When LiMn₂N₃ (Cmc2₁) is calculated with r²SCAN, the largest atomic moment is 2.55 μB, the magnetisation is 0.00 T, the size of the spin polarisation at Fermi level is 0.00 % and the lead of parallel spins over the best other order is -12 meV per magnetic atom.
When V₃Sn (Cmcm) is calculated with r²SCAN, the largest atomic moment is 0.95 μB, the magnetisation is 0.00 T, the size of the spin polarisation at Fermi level is 0.00 % and the lead of parallel spins over the best other order is -16 meV per magnetic atom.
When TmFeAl (MgZn2 type, P63/mmc) is measured, the saturation moment per atom is 0.977 μB. When TmFeAl (Amm2) is calculated with r²SCAN (remark: 4f moments left out), the largest atomic moment is 2.75 μB, the magnetisation is 0.16 T, the size of the spin polarisation at Fermi level is 13 % and the lead of parallel spins over the best other order is -9 meV per magnetic atom.
When Ag₁₆AuIn₁₅Te₂₄Se₈ (P1) is calculated with r2SCAN+rVV10 (remark: the magnetic order is undecided), the largest atomic moment is 0.12 μB, the magnetisation is 0.01 T and the size of the spin polarisation at Fermi level is 4 %.
When CeCrF₆ (P312) is calculated with r2SCAN+U (remark: the magnetic order is undecided), the largest atomic moment is 2.41 μB and the magnetisation is 0.39 T.
We ran r²SCAN on FeCr2Te4 (C2/m) and found that its largest atomic moment is 3.28 μB, its magnetisation is 0.67 T, its size of the spin polarisation at Fermi level is 36 % and its lead of parallel spins over the best other order is 15 meV per magnetic atom.
We ran HSE on LaCu₇O₁₂ (Im-3) and found that its largest atomic moment is 1.04 μB, its magnetisation is 0.00 T and its lead of parallel spins over the best other order is -203 meV per magnetic atom.
We ran HSE on CaW₂O₆ (Pnma) (remark: the magnetic order is undecided) and found that its largest atomic moment is 0.22 μB, its magnetisation is 0.10 T and its lead of parallel spins over the best other order is 3 meV per magnetic atom.
When Mn3FeAl4 (P4/mmm) is calculated with r²SCAN, the largest atomic moment is 3.15 μB, the magnetisation is 0.06 T, the size of the spin polarisation at Fermi level is 18 % and the lead of parallel spins over the best other order is -40 meV per magnetic atom.
When MnSn2 (I4/mcm) is measured, the ordered moment is 2.33 μB (for Mn). We ran r²SCAN on manganese distannide (MnSn₂) (I4/mcm) and found that its largest atomic moment is 3.58 μB, its magnetisation is 0.00 T, its size of the spin polarisation at Fermi level is 0.00 % and its lead of parallel spins over the best other order is -78 meV per magnetic atom.
We ran r²SCAN on Mg₈CrPd₄₀Sb₇ (I4/mmm) and found that its largest atomic moment is 3.16 μB, its magnetisation is 0.00 T, its size of the spin polarisation at Fermi level is 0.00 % and its lead of parallel spins over the best other order is -8 meV per magnetic atom.
We ran r²SCAN on TaCo₂B₃ (Pnma) and found that its largest atomic moment is 1.09 μB, its magnetisation is 0.38 T, its size of the spin polarisation at Fermi level is 8 % and its lead of parallel spins over the best other order is 6 meV per magnetic atom.
When Ba₉In₄ (I4/m) is calculated with r²SCAN (remark: the magnetic order is undecided), the largest atomic moment is 0.08 μB, the magnetisation is 0.00 T and the size of the spin polarisation at Fermi level is 11 %.
When LuRuO₄ (P2₁/c) is calculated with r²SCAN, the largest atomic moment is 1.42 μB, the magnetisation is 0.00 T and the lead of parallel spins over the best other order is -119 meV per magnetic atom.
We ran r2SCAN+rVV10 on InCrCl₆ (C2) and found that its largest atomic moment is 2.69 μB, its magnetisation is 0.00 T and its lead of parallel spins over the best other order is -2 meV per magnetic atom.
When Mn2VGe (Fm-3m) is calculated with r²SCAN, the largest atomic moment is 3.50 μB, the magnetisation is 1.03 T and the size of the spin polarisation at Fermi level is 48 %.
When CeSn₃ (Pm-3m) is calculated with r²SCAN (remark: the magnetic order is undecided), the largest atomic moment is 0.94 μB, the magnetisation is 0.11 T, the size of the spin polarisation at Fermi level is 10 % and the lead of parallel spins over the best other order is 1 meV per magnetic atom.
When Ag₈Cu₈Hg₈MnGe₇S₃₂ (I-4) is calculated with r²SCAN, the largest atomic moment is 3.63 μB, the magnetisation is 0.03 T, the size of the spin polarisation at Fermi level is 99 % and the lead of parallel spins over the best other order is 16 meV per magnetic atom.
When calcium ferrite-type NaV₂O₄ is calculated with r2SCAN+U, the largest atomic moment is 1.46 μB, the magnetisation is 0.49 T and the lead of parallel spins over the best other order is 16 meV per magnetic atom.
When Pb₃₁TcSe₃₂ (I4/mmm) is calculated with r2SCAN+rVV10, the largest atomic moment is 3.63 μB, the magnetisation is 0.00 T and the lead of parallel spins over the best other order is -19 meV per magnetic atom.
When Li3Cu2O4 (C2/m) is calculated with r²SCAN (remark: the magnetic order is undecided), the largest atomic moment is 0.36 μB, the magnetisation is 0.13 T, the size of the spin polarisation at Fermi level is 100 % and the lead of parallel spins over the best other order is 1 meV per magnetic atom.
We ran r²SCAN on VMoAs₂ (Pmc2₁) and found that its largest atomic moment is 1.31 μB, its magnetisation is 0.00 T, its size of the spin polarisation at Fermi level is 0.00 % and its lead of parallel spins over the best other order is -32 meV per magnetic atom.
We ran r²SCAN on BaSrZrNbO6 (P4mm) and found that its largest atomic moment is 0.25 μB, its magnetisation is 0.00 T, its size of the spin polarisation at Fermi level is 0.00 % and its lead of parallel spins over the best other order is -14 meV per magnetic atom.
We ran r2SCAN+U on Cs₂Cu₃NiF₁₀ (C2/m) and found that its largest atomic moment is 1.73 μB, its magnetisation is 0.05 T and its lead of parallel spins over the best other order is -20 meV per magnetic atom.